Calculations on an O atom (bonded to 1 In, 2 Ga and 1 Zn; 3.43 Å from the defect) at interstitial H (charge +1; as a hydroxyl; nearest metals Ga at 2.3 Å, In at 2.5 Å, Ga at 2.5 Å, Zn at 2.6 Å and Ga at 2.7 Å) in amorphous InGaZnO4 (cooled at 270 K/ps) with LAK on r2SCAN geometries (remark: such values missed their lab check; a learned potential made the glass) yield a quadrupole coupling C_Q of ¹⁷O of 2.56 MHz.